| formula | space group | functional | result |
|---|---|---|---|
| Zr2CN | R-3m, #166 | r2SCAN | states at the Fermi level per eV per atom of its element (Zr 4d) 0.36; states at the Fermi level per eV per atom of its element (C 2p) 0.11; states at the Fermi level per eV per atom of its element (N 2p) 0.12 |
| SrPd2InSn | P4/nmm | r2SCAN | states at the Fermi level per eV per atom of its element (Sr 4d) 0.56; states at the Fermi level per eV per atom of its element (Pd 4d) 0.26; states at the Fermi level per eV per atom of its element (In 5s) 0.052; states at the Fermi level per eV per atom of its element (In 5p) 0.73; states at the Fermi level per eV per atom of its element (Sn 5s) 0.062; states at the Fermi level per eV per atom of its element (Sn 5p) 0.64 |
| Y3GaAl2 | P-3m1, #164 | r2SCAN | states at the Fermi level per eV per atom of its element (Y 4d) 0.42; states at the Fermi level per eV per atom of its element (Ga 4s) 0.042; states at the Fermi level per eV per atom of its element (Ga 4p) 0.14; states at the Fermi level per eV per atom of its element (Al 3p) 0.15 |
| Ag2AuIn | I-4m2, #119 | r2SCAN | states at the Fermi level per eV per atom of its element (Ag 4d) 0.047; states at the Fermi level per eV per atom of its element (Au 5d) 0.075; states at the Fermi level per eV per atom of its element (In 5s) 0.13; states at the Fermi level per eV per atom of its element (In 5p) 0.46 |
| Y2V4Ga3C3 | C2/c, #15 | r2SCAN | states at the Fermi level per eV per atom of its element (Y 4d) 0.60; states at the Fermi level per eV per atom of its element (V 3d) 1.18; states at the Fermi level per eV per atom of its element (Ga 4s) 0.036; states at the Fermi level per eV per atom of its element (Ga 4p) 0.18; states at the Fermi level per eV per atom of its element (C 2p) 0.066 |
| tetragonal BaNi2P4 | - | r2SCAN | states at the Fermi level per eV per atom of its element (Ba 5d) 0.17; states at the Fermi level per eV per atom of its element (Ni 3d) 0.54; states at the Fermi level per eV per atom of its element (P 3p) 0.27 |
| Y4BCl6 | Pbam, #55 | r²SCAN+rVV10 | states at the Fermi level per eV per atom of its element (Y 4d) 0.81; states at the Fermi level per eV per atom of its element (B 2p) 0.064; states at the Fermi level per eV per atom of its element (Cl 3p) 0.036 |
| Ti5Al2 | C2/m, #12 | r2SCAN | states at the Fermi level per eV per atom of its element (Ti 3d) 0.80; states at the Fermi level per eV per atom of its element (Al 3p) 0.23 |
| LaFeCoAs2 | I-4m2, #119 | r2SCAN | states at the Fermi level per eV per atom of its element (La 5d) 0.39; states at the Fermi level per eV per atom of its element (La 4f) 0.11; states at the Fermi level per eV per atom of its element (Fe 3d) 0.70; states at the Fermi level per eV per atom of its element (Co 3d) 0.68; states at the Fermi level per eV per atom of its element (As 4s) 0.017; states at the Fermi level per eV per atom of its element (As 4p) 0.16 |
| LaPaS3 | Pnma, #62 | r2SCAN | states at the Fermi level per eV per atom of its element (La 5d) 0.021; states at the Fermi level per eV per atom of its element (La 4f) 0.010; states at the Fermi level per eV per atom of its element (Pa 6d) 0.028; states at the Fermi level per eV per atom of its element (Pa 5f) 0.54; states at the Fermi level per eV per atom of its element (S 3p) 0.006 |
| Cu2InS3 | Fdd2, #43 | r2SCAN | states at the Fermi level per eV per atom of its element (Cu 3d) 0.60; states at the Fermi level per eV per atom of its element (In 5s) 0.011; states at the Fermi level per eV per atom of its element (In 5p) 0.039; states at the Fermi level per eV per atom of its element (S 3p) 0.45 |
| FeCo3 | P4/mmm, #123 | r2SCAN | states at the Fermi level per eV per atom of its element (Fe 3d) 0.45; states at the Fermi level per eV per atom of its element (Co 3d) 0.55 |
| BaMg2Zn6 | Immm | r2SCAN | states at the Fermi level per eV per atom of its element (Ba 5d) 1.22; states at the Fermi level per eV per atom of its element (Zn 3d) 0.006 |
| Ti2AgZn | P4/mmm, #123 | r2SCAN | states at the Fermi level per eV per atom of its element (Ti 3d) 0.91; states at the Fermi level per eV per atom of its element (Ag 4d) 0.078; states at the Fermi level per eV per atom of its element (Zn 3d) 0.019 |
| Pd8PtZn2 | C2/m | r2SCAN | states at the Fermi level per eV per atom of its element (Pd 4d) 1.16; states at the Fermi level per eV per atom of its element (Pt 5d) 1.48; states at the Fermi level per eV per atom of its element (Zn 3d) 0.010 |
| Sr2CuAl2 | Immm | r2SCAN | states at the Fermi level per eV per atom of its element (Sr 4d) 0.76; states at the Fermi level per eV per atom of its element (Cu 3d) 0.074; states at the Fermi level per eV per atom of its element (Al 3p) 0.50 |
| Ba2Ni2Ga3 | C2/m, #12 | r2SCAN | states at the Fermi level per eV per atom of its element (Ba 5d) 0.56; states at the Fermi level per eV per atom of its element (Ni 3d) 0.59; states at the Fermi level per eV per atom of its element (Ga 4s) 0.031; states at the Fermi level per eV per atom of its element (Ga 4p) 0.45 |
| hexagonal close-packed rhenium | - | r2SCAN | states at the Fermi level per eV per atom of its element (Re 5d) 0.62 |
| SnMo6Se8 | R-3, #148 | r2SCAN | states at the Fermi level per eV per atom of its element (Sn 5s) 0.019; states at the Fermi level per eV per atom of its element (Sn 5p) 0.20; states at the Fermi level per eV per atom of its element (Mo 4d) 0.69; states at the Fermi level per eV per atom of its element (Se 4p) 0.26 |
| CaIr2P | I41/amd, #141 | r2SCAN | states at the Fermi level per eV per atom of its element (Ca 3d) 0.089; states at the Fermi level per eV per atom of its element (Ir 5d) 0.21; states at the Fermi level per eV per atom of its element (P 3p) 0.13 |
| LaNi3ZnAl | P2/m, #10 | r2SCAN | states at the Fermi level per eV per atom of its element (La 5d) 0.84; states at the Fermi level per eV per atom of its element (La 4f) 0.076; states at the Fermi level per eV per atom of its element (Ni 3d) 0.59; states at the Fermi level per eV per atom of its element (Zn 3d) 0.019; states at the Fermi level per eV per atom of its element (Al 3p) 0.54 |
| Ti3Ni4Ge2Si2 | Immm | r2SCAN | states at the Fermi level per eV per atom of its element (Ti 3d) 0.28; states at the Fermi level per eV per atom of its element (Ni 3d) 0.13; states at the Fermi level per eV per atom of its element (Ge 4s) 0.002; states at the Fermi level per eV per atom of its element (Ge 4p) 0.025; states at the Fermi level per eV per atom of its element (Si 3p) 0.063 |
| MgAg2Sb | P4/mmm, #123 | r2SCAN | states at the Fermi level per eV per atom of its element (Ag 4d) 0.039; states at the Fermi level per eV per atom of its element (Sb 5s) 0.033; states at the Fermi level per eV per atom of its element (Sb 5p) 0.40 |
| Fe2PtO | C2, #5 | r2SCAN | states at the Fermi level per eV per atom of its element (Fe 3d) 0.35; states at the Fermi level per eV per atom of its element (Pt 5d) 0.19; states at the Fermi level per eV per atom of its element (O 2p) 0.063 |